| Formula | Symmetry | System | Functional | Remark | Result |
|---|---|---|---|---|---|
| CNb | #225 | Cd_Nb center | RPBE on r2SCAN geometries | not checked against measurements; the ideal crystal is unstable in this method | solution energy (against bulk Cd and bulk Nb) 5.44 eV |
| uncovered (111) face of rhodium | - | C atom (in CH2; bonded to 2 H, and to 3 Rh of the surface) of the adsorbed product of the step Me* → CH2* + H* (earlier: Me is adsorbed alone), 1.01 nm⁻² coverage | PBEsol ΔSCF on r2SCAN+rVV10 geometries | the product may have lower forms | core-level C 1s binding energy (from the Fermi level, calibrated to one measured line) 283.84 eV |
| amorphous SiBCN with 8 at.% H (Si28B24N54C8H10 model) | - | reaction B-C + HBr → B-Br + H-C of one molecule with one B-C bond, single representative site, B-C length 1.57 Å, attacked B coordination 2 N + 1 C, leaving C coordination 2 B + 2 Si, angles at C of 108, 113 and 114 deg to the bond | transition-state theory on r2SCAN+rVV10 | not checked against measurements; the glass is a bond-switching model; other bonds change too; no tunnelling or back reaction | log10 of the prefactor in s⁻¹ (including the zero-point term, 25 °C) 14.4; log10 of the prefactor in s⁻¹ (including the zero-point term, 400 °C) 13.9; log10 of the prefactor in s⁻¹ (including the zero-point term, 900 °C) 13.8 |
| InGaZnO4 (amorphous, low density, 5.53 g/cm³) | - | In atom (with a share of the trapped electrons; neighbours O at 2.09, 2.10 and 2.18 Å; nearest metal In at 2.81 Å; 2.47 Å from the defect) at an O vacancy holding one H (charge -1; as H on metal; the missing O was bonded to 3 In and 1 Zn; nearest metals Zn at 2.1 Å, In at 2.3 Å, In at 2.5 Å, In at 2.5 Å and In at 2.8 Å) | LAK ΔSCF on r2SCAN geometries | not checked against measurements; a learned potential made the glass; it may ionize in a larger cell; metals trap two of the electrons, and in HSE06 such forms are almost never as stable as charge +1; without the cell's charged background, about 0.2 eV higher per unit of positive charge | core-level In 3d binding-energy shift (relative to its element's mean in the defect-free film) -0.57 eV |
| β-Ga2O3 | C2/m | Ta on Ga's site, on the Ga site with 6 O neighbours at a mean 2.00 Å, net spin 0 μB at charge +2 and 1 μB at charge +1 | HSE06 | from an extrapolated curve; such barriers missed their lab check, and real ones can be far lower | classical capture barrier from the configuration-coordinate curves (electron capture at charge +2) 0.12 eV; Marcus capture barrier (electron capture at charge +2) 0.12 eV |
| amorphous indium gallium zinc oxide with an atomic ratio of In:Ga:Zn = 2:3:1 | - | O atom (bonded to 2 In and 1 Ga; 2.52 Å from the defect) at an O vacancy holding two H (charge 0; as two H on metals; the missing O was bonded to 1 In, 2 Ga and 1 Zn; nearest metals Ga at 2.0 Å, Ga at 2.2 Å, In at 2.3 Å, Zn at 2.8 Å and Ga at 3.4 Å) | LAK on r2SCAN geometries | such values missed their lab check; a learned potential made the glass | quadrupole coupling C_Q of ¹⁷O 3.08 MHz |
| S in place of one Si atom 4.5 Å below the Mo/Si-terminated tetragonal MoSi2(110) surface | - | - | rev-vdW-DF2 | this method missed its lab check on pure metals | substitution energy (S taken from gaseous H2S minus H2, Si returned to solid Si) 0.94 eV |
| amorphous InZnO_x (In/Zn = 1/3) | - | Zn atom (bonded to 4 O; 3.52 Å from the defect) at interstitial H (charge -1; as H on metal; nearest metals Zn at 1.6 Å, Zn at 1.7 Å, In at 3.0 Å, Zn at 3.0 Å and In at 3.1 Å) | HSE06 on r2SCAN geometries | such values missed their lab check; a learned potential made the glass; the structure isn't a minimum in HSE06; usually not the lowest form at this charge; the sign means little, as η is near 1 | quadrupole coupling C_Q of ⁶⁷Zn -26.6 MHz |
| the product complex of the gas-phase protolysis Rh(CH2CHCH2)3 + PH3 → Rh(CH2CHCH2)2(PH2) + CH3CHCH2 | - | singlet | PW6B95-D3(BJ)//ωB97X-D3(BJ) | not checked against measurements | enthalpy at 298 K relative to the separated reactants -46.9 kJ/mol |
| wurtzite-phase Ga0.67Sc0.33N (0001) layer between two grounded C-terminated TiC (111) contacts | - | 8 cation monolayers, zigzag-chain minority-cation order, rs-TiC epitaxially strained to the film, single-domain state | RPBE on r2SCAN+rVV10 geometries | not checked against measurements; the electrode is strained by up to 6.3%; an electrode reconstructed; an interface reacted | out-of-plane electric field in the film (negative if it opposes the polarization) 0.8 MV/cm |
| reaction Cu(hfac)(cod)(g) + 3 Al(CH3)3(g) → CuAl2(s) + Al(hfac)(CH3)2(g) + cod(g) + 7/3 CH3CCH(g) + 35/6 H2(g) | - | cod: 1,5-cyclooctadiene, hfac: hexafluoroacetylacetonate | optB88-vdW//rev-vdW-DF2 | this method missed its lab check, putting depositions too far uphill | electronic reaction energy 4.38 eV; reaction free energy with each gas at 1 bar (200 °C) 0.28 eV; reaction free energy with each gas at 1 bar (300 °C) -0.38 eV; reaction free energy with each gas at 1 bar (400 °C) -1.04 eV |
| surface obtained by adding 1.5 O atoms per nm² to bare Cu(111) | - | recoil ejection of CuO from the surface, CuO kicked as a unit along the outward surface normal, shared ligands included, bound by 9 Cu-Cu and 2 O-Cu bonds, Cu 1.09 Å below the topmost atom, 0.66 nm² supercell, T = 0 K, one 7.744 eV recoil trajectory | r2SCAN molecular dynamics | - | magnetic moment within the CuO's atomic spheres (at 129.76 fs) 0.00 μB; magnetic moment within the CuO's atomic spheres (at 176.45 fs) 0.70 μB |
| amorphous GaZnO_x (Ga/Zn = 1/2) | - | Zn atom (bonded to 4 O; 2.09 Å from the defect) at an O vacancy (charge +2; the missing O was bonded to 2 Ga and 2 Zn; nearest metals Zn at 2.1 Å, Ga at 2.2 Å, Ga at 2.5 Å, Zn at 2.6 Å and Zn at 3.1 Å) | r2SCAN | such values missed their lab check; a learned potential made the glass; includes a lasting rearrangement of the glass; the sign means little, as η is near 1 | quadrupole coupling C_Q of ⁶⁷Zn -17.1 MHz; field-gradient asymmetry η 0.93 |
| amorphous GaZnO_x (Ga/Zn = 5/1) | - | O atom (bonded to 3 Ga; 3.21 Å from the defect) at interstitial H (charge +1; as a hydroxyl; nearest metals Ga at 2.3 Å, Zn at 2.3 Å, Ga at 2.7 Å, Ga at 3.0 Å and Ga at 3.6 Å) | HSE06 on r2SCAN geometries | such values missed their lab check; a learned potential made the glass | quadrupole coupling C_Q of ¹⁷O 6.69 MHz |
| zinc-blende ZnSe | F-43m | Li on Zn's site next to a vacancy of Se, charge +1, atom: Li with 3 Se at 2.42 Å, part of the defect | PBEsol ΔSCF on r2SCAN geometries | such values missed their lab check, which had only other elements | core-level Li 1s binding-energy shift (relative to Li on Zn's site at charge -1) 1.37 eV |
| amorphous Ga-Zn oxide (Ga:Zn = 1:1) | - | Zn atom (neighbours O at 1.96, 2.00 and 2.02 Å; H at 1.65 Å; nearest metal Zn at 2.93 Å; 1.65 Å from the defect) at interstitial H (charge -1; as H on metal; nearest metals Zn at 1.7 Å, Zn at 1.7 Å, Zn at 3.2 Å, Ga at 3.3 Å and Ga at 3.3 Å) | HSE06 ΔSCF on r2SCAN geometries | not checked against measurements; a learned potential made the glass; usually not the lowest form at this charge; without the cell's charged background, about 0.2 eV higher per unit of positive charge | core-level Zn 2p binding-energy shift (relative to its element's mean in the defect-free film) 0.08 eV |
| a-In-Ga-Zn-O (In:Ga:Zn = 1:3:6) containing an H_i defect | - | realization no. 2 of the 154-atom cell | DD-PBE0 + transition-state theory with r2SCAN prefactors | a learned potential made the glass; the activation energy is too high, to judge by measurements | log10 of the diffusivity's Arrhenius prefactor in cm²/s (charge +1, 100 to 400 °C) -0.5 |
| clean Pt(111) single-crystal surface | - | ordered monolayer of the alcohol C18H38O (R-OH → RO* + ½ H2, R = octadecyl), packing density 5 molecules/nm², 1 per supercell | BEEF-vdW on rev-vdW-DF2 geometries | not checked against measurements | reaction energy per molecule (from the uncoated surface and the gas, negative if favourable) -0.21 eV; work function of the uncoated surface 5.92 eV |
| the second intermediate in the aqueous cleavage of the Si-O bond of Si(OH)3-OH by water | - | 6 further explicit waters, in pure water, associative path; at this point: adduct | B3LYP-D4/C-PCM | - | Si-O distance (bond to the leaving group) 2.065 Å |
| N substituting for O, with extra H, close to the interface of amorphous Al2O3 with bixbyite-type In2O3(001) | - | in the bixbyite In2O3 region, d = 2.5 Å from interface 1 | r2SCAN | one site in one model; includes a wider rearrangement of the stack; an unsure charge correction; the passivant doesn't stay bonded at the defect; its depth differs with its charge; not checked against measurements | passivation reaction energy (negative if exothermic) exchanging atoms with H2 molecules (Fermi level at mid-gap of bixbyite In2O3) -1.45 eV |
| amorphous GaZnO_x (Ga/Zn = 2/1) | - | Zn atom (bonded to 4 O; 2.65 Å from the defect) at interstitial H (charge -1; as H on metal; nearest metals Ga at 1.7 Å, Ga at 1.8 Å, Zn at 2.7 Å, Zn at 3.0 Å and Ga at 3.1 Å) | r2SCAN | such values missed their lab check; a learned potential made the glass; usually not the lowest form at this charge | quadrupole coupling C_Q of ⁶⁷Zn 23.4 MHz; field-gradient asymmetry η 0.21 |
| Ti adatom on a free-standing 1T-PtS2 monolayer with a nearest-neighbour S divacancy across the layer, one vacancy in the top and one in the bottom face | - | in its most strongly bound position | r2SCAN+rVV10 | a lower state that displaces an atom of the sheet isn't counted | distance from the sheet's mid-plane 0.76 Å; Bader charge of Ti 1.68 e; shortest Ti-S distance 2.29 Å; shortest Ti-Pt distance 2.31 Å |
| OH⁻-mediated Ge–Si bond breaking with N(CH3)4⁺ participation in the SiGe model compound Ge(SiH3)2(OH)-SiH3 in water | - | explicit solvation by 3 extra waters, 1 molar etchant in preassociated form, associative channel | ωB97M-V/C-PCM//B3LYP-D4 | this method missed its lab check | Gibbs energy of the reactant complex relative to the separated reactants (25 °C) 6.5 kJ/mol; Gibbs energy of the first transition state relative to the separated reactants (Ge-O forms and H transfer, 25 °C) 28.8 kJ/mol; Gibbs energy of the first intermediate relative to the separated reactants (adduct, 25 °C) 17.1 kJ/mol; Gibbs energy of the second intermediate relative to the separated reactants (with the bond broken and a new group on the center, 25 °C) 58.4 kJ/mol; Gibbs energy of the third transition state relative to the separated reactants (H transfer, 25 °C) 82.1 kJ/mol; Gibbs energy of the product complex relative to the separated reactants (25 °C) -6.8 kJ/mol |
| zinc-blende SZn | - | V_S–H_i, charge +1, atom: S with 4 Zn at 2.25 to 2.37 Å, 3.8 Å from the defect | r2SCAN ΔSCF | such values missed their lab check, which had only other elements | core-level S 2p binding-energy shift (relative to the perfect crystal) 0.57 eV; initial-state part of the S 2p shift (relative to the perfect crystal) 0.57 eV; final-state (screening) part of the S 2p shift (relative to the perfect crystal) 0.00 eV |
| the reaction Ru(Me-amd)2(CO)2* → Ru(Me-amd)2(CO)* + CO* on Al-terminated RuAl(100) precovered with 1.9 Me-amd per nm² | - | 1.61 nm² cell, Me-amd: N,N'-dimethylacetamidinate | harmonic transition-state theory on rev-vdW-DF2 | this method missed its lab check on clean surfaces' barriers; DFT didn't follow the whole path; may be too fast, as any rise to the separated fragments isn't counted | log10 of the forward rate constant in s⁻¹ (200 °C) 4.8; log10 of the forward rate constant in s⁻¹ (300 °C) 6.3; log10 of the forward rate constant in s⁻¹ (400 °C) 7.4 |
| zinc blende AlN with Mg on 8.33% of the cation sites and V on 4.17% of the cation sites | - | stress-free, one quasi-random Al42Mg4V2N48 cell | PBEsol | not checked against measurements | lattice constant a 4.407 Å |
| gas-phase reaction e + Co(CF3)(CO)4 → CO⁺ + Co(CF3)(CO)3 + 2e | - | - | r2SCAN-D4//ωB97X-D3(BJ) | not checked against measurements; a ground state's spin is unsure | thermochemical threshold energy at 0 K 15.50 eV |
| AlCo | #221 | under uniaxial tension along [100], all other stress components relaxed | r2SCAN | run without spin, though a magnetic state lies lower at the highest stress | true tensile stress (at 15% tensile strain) 19.7 GPa; true tensile stress (at 17.5% tensile strain) 20.5 GPa; true tensile stress (at 20% tensile strain) 21.2 GPa; true tensile stress (at 22.5% tensile strain) 22.2 GPa; true tensile stress (at 25% tensile strain) 23.5 GPa |
| MgO/ZnO superlattice (rock salt, (110) orientation) | - | 3 and 1 cation planes in turn, stress-free, space group Pmmm | r2SCAN+rVV10 | not checked against measurements | effective coordination number of Zn 6; largest displacement of Zn from its ideal site 0.00 Å; largest displacement of O from its ideal site 0.04 Å |
| ordered Hf0.5Zr0.5O2 | #2 | Co_Hf center, ordered alloy, chemical potentials referenced to the elemental phases | rev-vdW-DF2 with HSE06 band edges | not checked against measurements | formation energy with Fermi level in mid gap 8.92 eV; most stable charge with Fermi level in mid gap -2 e |
| the reaction Ta(N(CH3)2)5(NH3)* → Ta(N(CH3)2)4(NH3)* + N(CH3)2* on N-terminated ε-TaN(10-11) | - | - | r2SCAN+rVV10//rev-vdW-DF2 | the same calculation in rev-vdW-DF2 missed its lab check | activation barrier from the adsorbed reactant 0.02 eV |
| MgO | Fm-3m | Be migration by the vacancy mechanism, path: the lowest for long-range travel, on Mg's site, paired with a vacancy of Mg, charge -2 | PBEsol | not checked against measurements | migration barrier 1.84 eV |